crystal; symmetry; functional; result
TiMn2As4; C2/m; r²SCAN; DOS at E_F 0.42 per eV per atom
Ti4PdZn; P4/mmm; r²SCAN; "principal component of the electric field gradient at the palladium site -8.31 ×10²¹ V/m²; η of the EFG at Pd 0.00; absolute value of the nuclear quadrupole coupling constant of palladium 133 MHz; highest nuclear quadrupole resonance frequency of palladium 39.8 MHz; principal component of the electric field gradient at the zinc site -1.59 ×10²¹ V/m²; η of the EFG at Zn 0.00"